First-principles data

We ran DFT-r2SCAN on interstitially incorporated Sn in amorphous Ta36Si14N50 (largest interstitial voids as initial sites, relaxed, arithmetic mean over sites) (remark: this method missed its lab check; a learned potential made the glass; other atoms move most in some hops; the glass settled further at some sites; an estimate, as the glass settled further at some sites; single hops understate the barrier to diffusion) and found that its E_sol at the TS of the minimum-barrier hop (vs. bulk Sn) is 4.44 eV.
We ran DFT-r2SCAN on interstitially incorporated Zr in amorphous Cu50Ta50 (largest interstitial voids as initial sites, relaxed, arithmetic mean over sites) (remark: not checked against measurements; a learned potential made the glass; other atoms move most in some hops) and found that its E_sol at the TS of the minimum-barrier hop (vs. bulk Zr) is 1.93 eV.
When interstitially incorporated Mg in amorphous W2C (largest interstitial voids as initial sites, relaxed, arithmetic mean over sites) is calculated with PBEsol on r2SCAN geometries (remark: the same calculation in r2SCAN missed its lab check; a learned potential made the glass; an estimate, as the glass settled further at some sites; single hops understate the barrier to diffusion), the E_sol at the TS of the minimum-barrier hop (vs. bulk Mg) is 3.99 eV.
We ran DFT-r2SCAN on interstitially incorporated Sb in amorphous Ta50Si20N30 (largest interstitial voids as initial sites, relaxed, arithmetic mean over sites) (remark: this method missed its lab check; a learned potential made the glass; an estimate, as the glass settled further at some sites; other atoms move most in some hops; single hops understate the barrier to diffusion) and found that its E_sol at the TS of the minimum-barrier hop (vs. bulk Sb) is 3.76 eV.